Simulation summary

- Ge(100)-(2×1), with one SH and one H on each dimer, and every SH on the same side of the row, etch step (*Ge)2(*GeH)Ge(SH) + HF(g) → (*Ge)2GeF(SH) + *GeH2 (HF breaking the Ge-Ge dimer bond), at a site where one Ge atom starts bonded to S at 2.26, Ge at 2.45, Ge at 2.46, Ge at 2.50 Å, 1.28 nm² cell: transition-state theory on rev-vdW-DF2//r²SCAN+rVV10 (remark: r2SCAN+rVV10 missed its lab check on barriers) log10 of the reaction rate per free site (s⁻¹) from the gas at 1 Torr and 25 °C -12.5, log10 of the reaction rate per free site (s⁻¹) from the gas at 1 Torr and 250 °C -5.8, log10 of the reaction rate per free site (s⁻¹) from the gas at 1 Torr and 600 °C -2.1, log10 k (k in s⁻¹) at 25 °C, starting from the adsorbed state -9.7, log10 k (k in s⁻¹) at 250 °C, starting from the adsorbed state 0.0, log10 k (k in s⁻¹) at 600 °C, starting from the adsorbed state 5.1
- TiN(100) (clean surface), surface Ti atom (bonded to 5 N, and to F of the adsorbate; 0.1 Å below the adsorbate-free surface's top heavy atom) beside intact adsorbed CF3, coverage 0.86 per nm²: PBEsol ΔSCF on r²SCAN+rVV10 geometries (remark: its lab check passed, but had no case like this; its calibration, in a metal, may not carry over) EB(Ti 2p3/2) (EF = 0, calibrated to one experimental line) 454.97 eV
- individual palladium adatom on the surface of monolayer 1T-PtS2: rev-vdW-DF2 (remark: the same calculation in r2SCAN+rVV10 missed its lab check on barriers) lowest hopping diffusion barrier 0.066 eV
- an extra N atom in amorphous W4N, in one cell, at the highest saddle of the easiest endless path, with nearby atoms W 1.91, W 1.96, W 2.03, W 2.17 Å away, without zero-point energy: PBEsol on rescaled r²SCAN geometries (remark: not checked against measurements; the glass itself settled at a saddle, which makes this unsure; exchange with the host's own atoms wasn't searched, and may be easier; for H in metallic glasses such barriers are mostly above the measured ones; a learned potential made the glass) activation energy for permeation per atom relative to N2 gas 0.95 eV
- CH2CH2I on Cp-precovered Mo(110) (2.3 Cp/nm²), 1.75 nm² cell: optB88-vdW//rev-vdW-DF2 (remark: the same calculation in rev-vdW-DF2 missed its lab check on clean surfaces; an adsorbed state may be short-lived) formation energy (gas-phase references: CH4, HI, H2) 0.64 eV
- Al_Si near the SiO2/Al0.25Ga0.75N heterointerface on the polar faces, 5.7 Å into the amorphous SiO2 from interface 2, the N face, (000-1), of Al0.25Ga0.75N against SiO2, at a site bonded to 4 O: HISS (remark: one site in one model; a metastable level in HSE06; includes a wider rearrangement of the stack; involves a charge at which the stack's own anions bond to each other; not converged with the cell's size; the same calculation in HSE06 missed its lab check) defect transition level (+2/+1) above EV of Al0.25Ga0.75N 1.08 eV
- AlN(10-10) with one NH2 on each surface Al atom and one H on each surface N atom, W atom (bonded to 6 F, and to N of the surface) of intact adsorbed WF6, coverage 1.08 per nm²: r²SCAN+rVV10 (remark: at best metastable, as a reacted form is lower; a bond of the surface opens) minimum bond distance r_min(W–F) 1.87 Å, largest bonded W–F distance 2.02 Å, d(W–N_surf) 1.95 Å, height above the topmost non-hydrogen atom of the adsorbate-free surface 1.7 Å
- Zn2SiO4 in the amorphous state, reaction Zn-O + HCl → Zn-Cl + H-O of one molecule with one Zn-O bond, at one 1.95 Å bond picked as typical, with the attacked Zn bonded to 4 O, and the leaving O to 1 Si and 2 Zn at angles of 109° and 135° to the bond: r²SCAN+rVV10 (remark: a learned potential made the glass) calculated band gap at Γ of the host cell before the molecule is added 2.75 eV
- N dangling bond backed by two Si and one Ga, with the N replaced by O, near the Si3N4/polar Al0.25Ga0.75N interfaces, 1.1 Å into the amorphous Si3N4 from interface 1, the metal face, (0001), of Al0.25Ga0.75N against Si3N4: r2SCAN (remark: one site in one model; shallow levels aren't counted) sole stable charge state within the Al0.25Ga0.75N band gap 0.00 e
- Zn0.67Mg0.33O with 8.33% of anion sites occupied by Se, in the layered hexagonal form held flat, stress-free, one quasi-random Zn32Mg16O44Se4 cell: LDA (remark: not checked against measurements) total energy relative to the wurtzite structure 111.0 meV per formula unit
- cubic Y2O3 (Ia-3, cubic), germanium-for-yttrium substitution next to a zirconium-for-yttrium substitution, in its lowest form at each charge: HSE06 (remark: not checked against measurements) formation energy change ΔE_form at the VBM for defect charge -2 and a -1.5% hydrostatic change in cell volume 71 meV, formation energy change ΔE_form at the VBM for defect charge -2 and a +1.5% hydrostatic change in cell volume -81 meV, E_f(ε) − E_f(0) for charge state q = -2 with EF at the VBM, biaxial strain ε = -2% in the (001) plane, most favorable orientation -68 meV, E_f(ε) − E_f(0) for charge state q = -2 with EF at the VBM, biaxial strain ε = +2% in the (001) plane, most favorable orientation -359 meV, strain-induced shift in formation energy for the lowest-energy defect orientation, uniaxial stress along [110], -1% strain, q = -2, EF = E_VBM -61 meV, strain-induced shift in formation energy for the lowest-energy defect orientation, uniaxial stress along [110], +1% strain, q = -2, EF = E_VBM -73 meV
- gas-phase reaction between Sn(CH3)4 and CH3 yielding Sn(CH2)(CH3)3 and CH4 by abstraction: transition-state theory with Eckart tunneling on ωB97M-V//ωB97X-D3(BJ) log10 of the per-collision reaction probability at 100 °C in the high-pressure limit -9.1, log10 of the per-collision reaction probability at 200 °C in the high-pressure limit -8.0, log10 of the per-collision reaction probability at 300 °C in the high-pressure limit -7.2, log10 of the per-collision reaction probability at 400 °C in the high-pressure limit -6.5
- GaAs(110) slab, initially bare, with F surface coverage of 13.3 atoms per square nanometre, 1.35 nm² cell: r²SCAN+rVV10 (remark: a rebuilt layer, which a real surface needn't reach) mean net atomic charge (Bader) before modification, surface Ga that gains 1 added F neighbors 0.73 e, mean Bader charge of surface Ga bonded to 1 added F, after modification 1.04 e, initial mean bond distance to back-bonded As neighbors, intact bonds, for surface Ga that takes up 1 added F 2.460 Å, mean Ga–As back-bond length after modification, intact back bonds of surface Ga bonded to 1 added F 2.445 Å
- Mo_i in amorphous MgSiO3, charge +3, Fermi level at mid-gap, mean over cells' lowest sites: r²SCAN+rVV10 on r²SCAN geometries (remark: not checked against measurements; a learned potential made the glass) solution energy relative to bulk Mo 2.73 eV, dissolution energy with respect to a free Mo atom -3.26 eV
- rocksalt MgO, titanium-for-magnesium substitution next to the magnesium vacancy, charge -1, spin 1/2, about Cs symmetry, nucleus: Mg with 6 O at 2.09 to 2.12 Å, 3.04 Å from the atom with the most spin, mean of 2 alike: HSE06 (remark: the isotropic part lacks core polarization) isotropic HFCC of magnesium-25 -0.35 MHz, axial component b of the ²⁵Mg hyperfine tensor (A∥ = A_iso + 2b) -0.16 MHz
- wurtzite GaN (P6_3mc, hexagonal), arsenic-for-nitrogen substitution next to a beryllium-for-gallium substitution, charge -1, atom: Ga with 3 N at 1.94 to 1.95 Å and 1 As at 2.26 Å, 2.3 Å from the defect: r²SCAN ΔSCF (remark: such values missed their lab check, which had only other elements) Ga 2p core-electron binding energy shift (ΔCEBE) relative to the pristine lattice -0.63 eV, initial-state contribution to the Ga 2p core-level shift relative to the perfect crystal -0.38 eV, final-state contribution to the Ga 2p core-level shift relative to the perfect crystal -0.25 eV
- an extra Ti atom in amorphous SiO2, charge +2, mean over cells' lowest sites: r2SCAN (remark: this method missed its lab check; a learned potential made the glass) NN distance around Ti 2.11 Å
- HfO2 (Pca21), Sr on Hf's site, net spin 1 μB at charge +1 and 0 μB at charge 0: HISS (remark: the same atoms are lower as another defect; such values missed their lab check) PL FWHM (0 K, electron capture, initial charge +1) 0.58 eV
- shorted capacitor of tetragonal (P4mm) BaTiO3 (001) on SrO-ended SrRuO3(001) and under SrO-ended SrVO3(001), 17 cation planes thick, ending in TiO2, cubic perovskite SrRuO3 and cubic perovskite SrVO3 strained to fit the film, abrupt single-domain model, polarized away from the top interface: RPBE on r²SCAN+rVV10 geometries (remark: not checked against measurements; sensitive to spin; a band edge is near the Fermi level in r2SCAN+rVV10, so carriers may spill into the film) out-of-plane electric field in the film (negative when opposite to the polarization) -1.2 MV/cm
- amorphous Ga-Zn mixed oxide with a molar Ga-to-Zn ratio of 5:1, O atom (neighbours Ga at 1.85 Å (which has 4 O), Ga at 1.86 Å (4 O), Ga at 2.04 Å (5 O)), defect-free, quenched sample 7, 1 eV broadening, energy scale calibrated to ZnO's measured peak: r²SCAN with a full core hole (remark: such values missed their lab check; a learned potential made the glass) oxygen K-edge XAS onset (0.25 Mb cross-section threshold) 532.73 eV, intensity-weighted mean energy of the O K-edge absorption (528–548 eV) 538.81 eV, O K-edge XANES peak energy (peak 1 of 3) 534.4 eV, O K-edge absorption peak energy (2nd of 3 peaks) 538.0 eV, energy position of peak 3 of 3 in the O K-edge absorption spectrum 545.0 eV
- α-Al2O3 (R-3c), Mo on Al's site, charge 0, spin 3/2, about C3 symmetry, nucleus: Al with 6 O at 1.82 to 1.99 Å, 3.27 Å from the atom with the most spin, mean of 3 alike: r²SCAN on HSE06 geometries (remark: the isotropic part lacks core polarization) ²⁷Al isotropic hyperfine coupling constant 5.66 MHz, ²⁷Al dipolar hyperfine coupling b (A∥ = a_iso + 2b) 0.67 MHz
- perovskite-phase KTaO3 with Nb occupying 4 of the Ta sites in 8 formula units, one quasi-random cell, stress-free, space group Cc, pseudocubic axes a ≤ b ≤ c: LDA (remark: the same calculation in PBEsol on the r2SCAN+rVV10 structure missed its lab check) high-frequency dielectric constant along a 5.75, high-frequency dielectric constant along b 5.76, ε∞ along c 5.76
- a-InGaZnO (In:Ga:Zn = 5:1:3), O atom (neighbours Ga at 1.84 Å (which has 4 O), Zn at 1.94 Å (4 O), In at 2.13 Å (5 O); 2.44 Å from the defect) at an O vacancy with one H 2.4 Å away (charge -1; as H on metal; the missing O was bonded to 2 In, 1 Ga and 1 Zn; the metals nearest to the vacant site are In at 1.5 Å, In at 1.8 Å, Zn at 2.6 Å, Ga at 2.9 Å and Zn at 3.7 Å): r2SCAN (remark: not checked against measurements; a learned potential made the glass; it may ionize in a larger cell; metals trap two of the electrons, and in HSE06 such forms are almost never as stable as charge +1; without the cell's charged background, about 0.2 eV higher per unit of positive charge; with the core hole its sign may differ) initial-state contribution to the O 1s binding energy shift from the average over O atoms in the defect-free film -0.47 eV, O 1s BE shift (initial state only, same atom, defective minus pristine) -0.89 eV
- Ti(cyclo[CCHCHCHCH]) adsorbed on Al-terminated γ-TiAl(110) precovered with 15.3 Al per nm², 1.37 nm² cell: rev-vdW-DF2 (remark: the surface itself rearranges; the layer rearranges into a higher form than its reference, and a lower one may exist) d_min(Ti–Al), adsorbate Ti to surface Al 2.69 Å, d_min(C–Al), adsorbate C to surface Al 1.99 Å, longest intra-adsorbate Ti-C bond length 2.38 Å, max. C-C bond length (adsorbate) 1.44 Å